Computed values

According to HISS, one N atom replacing one O atom in amorphous In-Ga oxide (In:Ga atomic ratio 1:5) (in place of an O atom that had two Ga neighbors at 1.82 and 1.85 Å and one In neighbor at 2.13 Å) (remark: a learned potential made the glass; not checked against measurements, and a related check on crystals missed; a single hole may be bound too weakly; one site in one model) has a (1+/0) defect level below the bottom of the conduction band of 2.23 eV, a (0/1−) defect level below the bottom of the conduction band of 1.40 eV, a (1+/0) defect level above the top of the valence band of 1.81 eV and a (0/1−) defect level above the top of the valence band of 2.65 eV.
At the DD-PBE0 on r2SCAN+rVV10 geometries level, perovskite SrTiO3:Ba (3 Ba_Sr per 4 f.u.) (lowest arrangement found, (111) film at 0% biaxial strain, space group Pm) (remark: not checked against measurements; for one orientation of the dopants) shows a theoretical bandgap energy of 3.71 eV.
At the r2SCAN meta-GGA level, near-interface V_N, Si3N4 on the polar faces of GaN (1.2 Å into the amorphous Si3N4 from interface 1, the Ga face, (0001), of GaN against Si3N4, total charge +2, reaction: H in the N vacancy → the vacancy + H on a nearby anion) (remark: one path at one site in one model; a higher saddle may be missing; more than one step, with one saddle converged; the products have a lower arrangement; only H's modes are counted, with one too many at the saddle; not checked against measurements) shows a zero-point energy correction to the forward activation energy, with hydrogen of 0.069 eV, a ΔE_ZPE‡ (forward, D) of 0.049 eV, a ZPVE correction to the reverse reaction barrier with H of -0.027 eV, a ΔZPE of the reverse barrier with deuterium of -0.019 eV, a ΔE_ZPE (reaction, H) of 0.096 eV and a ΔZPE of reaction for D of 0.068 eV.
At the ωB97M-V without VV10//ωB97X-D3(BJ) level, gaseous Hf(vinyl)(OMe)3 (name: trimethoxo(vinyl)hafnium) (remark: not checked against measurements) shows a static isotropic electronic polarizability α_iso of 18.0 Å3.
At the PBE0-D3(BJ)/SMD//B3LYP-D4 level, the Ge–H bond-breaking reaction between the OH⁻ anion and the Ge model cluster GeH(GeH3)F-H with water as solvent (plus 3 explicit H2O, etchant conc. 1 M, proceeding associatively on a path other than the lowest found) (remark: this method missed its lab check; rough, as a constrained structure stands in for a saddle; ωB97M-V's barriers for Ge and SiGe are far above those from measured etch rates) shows a ΔG‡ at 25 °C (maximum rise in G from the reactants or any prior minimum) of 96.4 kJ mol⁻¹.
According to LAK, Ca5Ge3 (I4/mcm) (r2SCAN structure) (remark: the structure isn't fully relaxed; its Fermi surface is small, so slight doping could change this greatly) has a Sharvin conductance per unit area through the (001) plane of 0.0412 ×10¹⁵ S/m², a Sharvin conductance per unit area through the (100) plane of 0.0366 ×10¹⁵ S/m², a Sharvin conductance per unit area through the (110) plane of 0.0373 ×10¹⁵ S/m², a Sharvin conductance per unit area through the (101) plane of 0.0380 ×10¹⁵ S/m² and a Sharvin conductance per unit area through the (111) plane of 0.0379 ×10¹⁵ S/m².
At the r2SCAN meta-GGA level, the O–H complex (O_{C}–H_{i}) in 4H-silicon carbide (4H polytype, charge -1, C1 symmetry, local vibrational mode: the 2nd highest of 4, a bend or wag of H across its bonds to Si and Si) shows a change in harmonic vibrational frequency upon ¹⁸O labeling of the ¹⁶O atom of the defect of -2.6 cm⁻¹.
According to r2SCAN meta-GGA, a Ga atom (bonded to 4 O; 3.96 Å from the defect) at an O vacancy holding one H (charge -1; as H on metal; the missing O was bonded to 1 In, 1 Ga and 1 Zn; nearest metals Zn at 1.8 Å, In at 2.3 Å, Ga at 2.8 Å, Zn at 3.2 Å and Ga at 3.5 Å) in amorphous InGaZnO_x (In/Ga/Zn molar ratio 1/3/2) (remark: not checked against measurements; a learned potential made the glass; metals trap two of the electrons, and in HSE06 such forms are almost never as stable as charge +1; includes a lasting rearrangement of the glass; without the cell's charged background, about 0.2 eV higher per unit of positive charge; with the core hole its sign may differ) has a Ga 1s binding energy shift without final-state effects, relative to the Ga average in the defect-free film of 0.08 eV and an initial-state Ga 1s core-level binding energy shift relative to the same atom in the defect-free structure of -0.05 eV.
According to HSE06 hybrid DFT, interstitial O in β-Si3N4 (P63/m) (net spin 0 μB at charge 0 and 1 μB at charge -1) (remark: one charge is never the lowest (negative U)) has a mass-weighted atomic displacement between the relaxed 0 and -1 charge states of 2.53 amu^½ Å and a largest atomic displacement between the 0 and -1 charge states of 0.43 angstrom.
At the HSE06+rVV10 on r2SCAN+rVV10 geometries level, one Nb atom on defect-free freestanding single-layer 1H-MoSe2 (relaxed adsorbed position, 81 atoms per periodic cell of the sheet) shows a HOMO energy referenced to vacuum at the atom-bearing face of -4.51 eV and a LUMO energy referenced to vacuum at the atom-bearing face of -3.52 eV.
According to rev-vdW-DF2//r2SCAN+rVV10, the reaction OH* + BuCCH → C6H9* + H2O (BuCCH = 1-hexyne) on methylated amorphous SiO2 with 2.8 Si-CH3/nm² and 1.4 OH/nm² (model of SiOCH) (cell footprint 1.45 nm²) (remark: not checked against measurements; one patch of a glass that a learned potential made; the slab may have a lower form) has an energy change of reaction from isolated reactants to adsorbed products of 0.05 eV, a ΔE, separated reactants → separated products of 0.25 eV and a by-product desorption energy of 0.20 eV.
At the ωB97X-D3(BJ) level, the gas-phase silylation Ru(C2H5)Cp(CO)2 + SiH4 → Ru(SiH3)Cp(CO)2 + C2H6 shows a length of the first reactant's ruthenium–carbon bond undergoing reaction of 2.13 angstrom, a Mayer bond order of the reacting Ru-C bond in the first reactant of 0.91, a Hirshfeld charge q_Ru in reactant 1 of 0.33 e, a H–Si bond length (reacting bond, second reactant) of 1.48 angstrom and a second-reactant Mayer bond order for the H–Si bond that undergoes reaction of 0.96.
According to r2SCAN+rVV10 with HSE06 band edges, Sn on Ge's site in cristobalite-like GeSe2 (I-42d) has a most positive thermodynamically stable charge state of 0.00 e and a lower end of the stable charge-state range of -2 e.
At the r2SCAN meta-GGA level, one impact of a neutral 25 eV Ar atom on clean Si(100)-p(2×2) with buckled dimers (incident along the normal, on a line that passes 1.79 Å from Si at the top and 0.84 Å from Si 1.4 Å below the top, slab at 0 K, at the moment of the greatest force on the projectile) (remark: not checked against measurements; one trajectory, not a mean) shows a potential energy U, with U = 0 for the slab at rest and the projectile infinitely far away of 8.86 eV.
According to PBE0-D3(BJ) on r2SCAN+rVV10 geometries, the reaction Zr-O + NH3 → Zr-NH2 + H-O of one molecule with one Zr-O bond in ZrO2 (amorphous) (one representative bond, d(Zr–O) = 2.02 Å, forming ∠Zr–O–Zr = 107° and 145°, attacked Zr bound to 7 O, leaving O to 3 Zr) (remark: barely checked against measurements; a learned potential made the glass; other bonds change too; probably about 0.2 eV too low, to judge by coupled cluster on molecules; the search is unsure in glasses with a metal; the attacked bond doesn't fully break) has an E(TS) − E(free molecule) − E(empty glass) of 2.68 eV.
At the r2SCAN+rVV10 level, the reaction Mo(NtBu)2(NMe2)2 → Mo(NtBu)2(NMe2)* + NMe2* (Mo(NtBu)2(NMe2)2 = bis(tert-butylimido)bis(dimethylamido)molybdenum) at a full inhibitor layer of butanal (bound by butanal → C4H7O* + ½ H2; 5.9 per nm²) on bare Mo(110) (1.54 nm² cell) (remark: not checked against measurements; a structure isn't fully relaxed; from a constrained structure, not a true saddle) shows a transition-state energy referenced to the reactants at infinite separation of 4.75 eV, a transition-state energy relative to the adsorbed state of 5.45 eV and a shift of the transition-state energy by the inhibitor, inhibited less uninhibited surface, each at its best site of 9.41 eV.
According to RPBE//r2SCAN+rVV10, the reaction Mo(MeCp)(CO)2(NO) → Mo(MeCp)(CO)(NO)* + CO* (Mo(MeCp)(CO)2(NO) = dicarbonyl(methylcyclopentadienyl)(nitrosyl)molybdenum) on bare W(110) surface (cell footprint 1.13 nm²) (remark: not checked against measurements) has an energy change of reaction from isolated reactants to adsorbed products of -3.60 eV.
According to r2SCAN meta-GGA, P substituting for Si at the (112)[1-10] symmetric tilt grain boundary in C11b WSi2 (substituting on the most compressed Si site, one solute atom per 0.82 nm²) (remark: not checked against measurements) has an E_seg vs. substitutional solute in bulk WSi2 (E_seg < 0: segregation favored) of -0.11 eV.
At the PBE0-D3(BJ)//ωB97X-D3(BJ) level, the gas-phase ion-pair formation e⁻ + In(iPr)3 → In(iPr)2⁺ + iPr⁻ + e⁻ (remark: not checked against measurements) shows a 0 K thermochemical limit for the reaction of 7.98 eV.
At the GGA-PBEsol level, polar orthorhombic (Pca21) ZrO2 with Ge on 6.25% of the cation sites ((111) film at -1% biaxial strain, one quasi-random Zr30Ge2O64 cell, single domain, axis 1 the long one and 3 along the polarization as counted from fluorite) (remark: not checked against measurements) shows an effective piezoelectric coefficient d33,f of a clamped film along the film normal of -6.42 pm/V.
At the PBEsol at r2SCAN's lattice level, H in an interstitial position (H_{i}) in gallium(III) nitride (charge -1, C3v symmetry, local vibrational mode: the highest of 2, 2-fold degenerate) shows a harmonic frequency of 1406 cm⁻¹.
At the harmonic transition-state theory on optB88-vdW//rev-vdW-DF2 level, the elementary step SiH2OC(CH3)(CHC(CH3)(O))* → SiHOC(CH3)(CHC(CH3)(O))* + H* over the Ni/Si-terminated NiSi(111) slab (remark: the same calculation in rev-vdW-DF2 missed its lab check on barriers; the barrier may be too low, as DFT didn't follow the whole path) shows a log10(k1/s⁻¹), forward step, T = 200 °C of 7.1, a log10(k1/s⁻¹), forward step, T = 300 °C of 8.1, a log10(k1/s⁻¹), forward step, T = 400 °C of 8.8 and a 300 °C reverse rate constant per site at unit coverages, log10(k/s⁻¹) of 3.7.
At the optB88-vdW//rev-vdW-DF2 level, BH2 adsorbed on Rh(211) (remark: the same calculation in rev-vdW-DF2 missed its lab check) shows a formation energy referenced to gas-phase BH3 and H2 of -2.34 eV.
At the r2SCAN meta-GGA level, Ag in an interstitial position (Ag_{i}) in gallium(III) arsenide shows a r_min(Ag–Ga), charge state q = +1 of 2.59 angstrom.